Computed values

crystal & space group & case & functional & remark & result & measured \\
\hline
Ru2PtNiAl4 & P4/mmm, no. 123 & - & HSE06 & doubtful: it includes the strain energy of another functional's geometry & enthalpy of formation -0.99 eV atom⁻¹ & - \\
CdZn3S2Se2 (010) surface & Cm, no. 8 & t_film = 7.9 Å & PBEsol & - & CBM depth below vacuum 3.92 eV & - \\
B1 CdO & - & S replacing O, substituted fraction x = 1/16 & r²SCAN & doubtful: the average over energy may be far from the value at the Fermi level itself, and can even change the other way & density of states N(E) averaged over approximately E_F ± 0.4 eV 0.144 states/eV per atom & - \\
MnAl & I41/amd & (101) surface, 6.6 Å film & PBEsol & - & average nearest-neighbour interatomic distance 2.551 Å; slab thickness d between the centres of the outermost atoms 5.638 Å; shortest nearest-neighbor distance 2.518 Å & - \\
GaAl5P3As3 & Pm, no. 6 & neutral P self-interstitial, 24-atom supercell, elemental reference states & HSE06 & doubtful: it includes the strain energy of another functional's geometry & formation energy 3.78 eV & - \\
ScHf3Zn8 & P3m1, no. 156 & neutral C interstitial defect, cell size N_atoms = 36 & PBEsol & - & density of states N(E) averaged over approximately E_F ± 0.4 eV 0.743 states/eV per atom & - \\
BaMg2LaCo & P4/mmm, no. 123 & neutral missing Mg atom, cell size N_atoms = 30 & OFR2 & - & density of states N(E) averaged over approximately E_F ± 0.4 eV 0.784 states/eV per atom & - \\
Cs3K2AuAs2 & R-3m, no. 166 & neutral Ar interstitial defect, 32-atom supercell, elemental reference states & N12 & - & formation energy 1.56 eV & - \\
Ag3Cd2BiO6 & C2/m & - & MACE-MPA-0 (machine-learned potential) & without LO-TO splitting & maximum zone-center phonon frequency (no LO-TO splitting) 521 cm^-1 & - \\
SnO2 (001) surface & Fd-3m, no. 227 & t_film = 8.9 Å & HSE06@PBE & - & computed band gap 2.67 eV & bulk SnO2 (P42/mnm): band gap 3.6 eV (bulk) \\
PtPdTe3S & - & Au replacing Pt in a sheet, substituted fraction x = 1/4 & vdW-DF-cx & - & density of states N(E) averaged over approximately E_F ± 0.4 eV 0.477 states/eV per atom & - \\
HfGe2BiO8 (100) surface & I-4m2, no. 119 & t_film = 10.2 Å & PBEsol & - & density of states N(E) averaged over approximately E_F ± 0.2 eV 0.207 states/eV per atom & - \\
HfOsP & P31m, no. 157 & neutral missing Os atom, cell size N_atoms = 27 & r²SCAN & - & mean outward displacement of first-shell atoms from the defect site -0.017 Å; max. displacement of host atoms 0.251 Å & - \\
NiBi2O6 & P42/mnm & (001) surface, 14.7 Å film & HSE06 & doubtful & workfunction 5.77 eV & - \\
Pt2AgGa2 (100) surface & P4/mbm, no. 127 & t_film = 11.1 Å & r²SCAN+SOC & - & density of states N(E) averaged over approximately E_F ± 0.2 eV 0.285 states/eV per atom & - \\
Ca3Cu2Ni2As4 & P-3m1 & Hf substituting for Ca (next to 6 As and 6 Cu), 1 in 9 & r²SCAN+rVV10 & - & density of states N(E) averaged over approximately E_F ± 0.4 eV 0.406 states/eV per atom & - \\